Simulation summary

At the transition-state theory on rev-vdW-DF2//r²SCAN+rVV10 level, the reaction AlMe3 → C3H8Al* + H* (by C-H scission; AlMe3 = trimethylaluminium) at a full inhibitor layer of butanethiol (bound by BuSH → C4H9* + S* + ½ H2; 2.7 per nm²) on bare tungsten(110) (1.48 nm² slab cell, gas phase at 10 Pa) (remark: not checked against measurements; its electronic state is in doubt; the inhibitors move aside, over an unknown barrier; with estimated vibrations) shows a log10 of the reverse rate constant in s⁻¹ at 250 °C of -2.8. According to transition-state theory on HSE06-D3(BJ)//r²SCAN+rVV10, the reaction O-H* + RuO4 → O-RuO3(OH)* on a-HfO₂ (6.7 OH/nm²) (1.19 nm² slab cell, gas phase at 10 Pa) (remark: r2SCAN+rVV10 missed its lab check on sticking probabilities; one patch of a glass that a learned potential made) has a log10 of the reverse rate constant in s⁻¹ at 250 °C of 9.8. At the transition-state theory on rev-vdW-DF2//r²SCAN+rVV10 level, the reaction Mo(C6H6)2 → C12H11Mo* + H* (by C-H scission, on the surface's metal atoms) at a full inhibitor layer of bis(dimethylamino)dimethylsilane (bound by SiMe2(NMe2)2 → SiC4H12N* + C2H6N*; 1.1 per nm²) on pristine TiN(100) (1.78 nm² slab cell, gas phase at 10 Pa) (remark: not checked against measurements; from a constrained structure, not a true saddle; with estimated vibrations) shows a log10 of the reverse rate constant in s⁻¹ at 250 °C of 10.6. According to transition-state theory on rev-vdW-DF2//r²SCAN+rVV10, the reaction Mo(CO)6 → Mo(CO)5* + CO* at a full inhibitor layer of butyl(dimethylamino)dimethylsilane (bound by SiMe2(nBu)(NMe2) → SiC8H20N* + ½ H2; 2.0 per nm²), less one molecule per cell, on bare molybdenum(110) (1.54 nm² slab cell, gas phase at 10 Pa) (remark: not checked against measurements; with estimated vibrations) has a log10 of the reverse rate constant in s⁻¹ at 250 °C of 9.3 and a log10 of the reactive sticking coefficient at 250 °C of 0.0. At the transition-state theory on rev-vdW-DF2//r²SCAN+rVV10 level, the reaction RuO4 → RuO3* + O* at a full inhibitor layer of thiophene (bound by thiophene → C4H4S*; 2.5 per nm²) on bare Ru(0001) (1.57 nm² cell, gas at 10 Pa) (remark: not checked against measurements; an unconfirmed saddle; other bonds change too; with estimated vibrations) shows a log10 of the reverse rate constant in s⁻¹ at 250 °C of 4.5. At the transition-state theory on optB88-vdW//r²SCAN+rVV10 level, the reaction Ru(dmbd)(CO)3 → Ru(dmbd)(CO)2* + CO (Ru(dmbd)(CO)3 = tricarbonyl(2,3-dimethylbutadiene)ruthenium) at a full inhibitor layer of (dimethylamino)trimethylsilane (bound by SiMe3(NMe2) + H* → SiC3H9* + C2H7N; 0.7 per nm²) on methylated amorphous SiO2 (a model of SiOCH), with 2.8 Si-CH3 and 1.4 OH per nm² (1.45 nm² cell, gas at 10 Pa) (remark: not checked against measurements; a product has no bond to the surface, and might desorb; from a constrained structure, not a true saddle; one patch of a glass that a learned potential made; the slab may have a lower form; with estimated vibrations) shows a log10 of the reverse rate constant in s⁻¹ at 250 °C of 9.4.